1. tetragonal LaMnOSb (P4/nmm): DFT-r2SCAN shear modulus 37 GPa, Young's modulus 92 GPa
2. tetragonal C3Ta3W (P4/nmm): DFT-r2SCAN density 15.25 g/cm³, energy above competing phases -5 meV/atom, cohesive energy 8.41 eV/atom, states at Fermi level 0.25 per eV per atom
3. triclinic Cr5MnO16 (P-1): r²SCAN+U density 3.15 g/cm³, energy above competing phases 40 meV/atom
4. monoclinic Cl4NiPd (P21/m): r²SCAN+U+rVV10 net moment 0.33 μB/atom
5. CsNbCl6 (F-43m): DFT-PBE energy of formation -1.57 eV/atom
6. tetragonal CdCl3Rb (P4/mmm): r²SCAN+rVV10 density 3.81 g/cm³, cohesive energy 3.00 eV/atom
7. hexagonal CNa2O3 (P-62m): DFT-HSE06 net moment 0.00 μB/atom
8. Zr2Te3I4 (Cm): DFT-HSE06 calculated least direct gap 1.95 eV